Simulation summary

single oxygen vacancy near the interface between (100)-oriented orthorhombic Hf0.5Zr0.5O2 and the amorphous Al2O3 beneath it, 0.1 Å into the orthorhombic Hf0.5Zr0.5O2 from interface 2, at a site bonded to 1 Al + 1 Hf + 1 Zr | TASK (remark: one site in one model; a metastable level in HSE06; the same calculation in HSE06 missed its lab check) | ε(+2/+1) above the valence band of orthorhombic-phase Hf0.5Zr0.5O2: 4.25 eV | ε(+1/0) above the valence band of orthorhombic-phase Hf0.5Zr0.5O2: 3.39 eV
an O vacancy with 2 Al in place of Hf and Zr beside it near the interface of orthorhombic Hf0.5Zr0.5O2(100) on amorphous SiO2, 0.3 Å into the orthorhombic Hf0.5Zr0.5O2 from interface 1 | HSE06 (remark: one site in one model; a metastable level; involves a charge at which the stack's own anions bond to each other; this method missed its lab check) | ε(+2/+1) above the valence band of orthorhombic-phase Hf0.5Zr0.5O2: 1.90 eV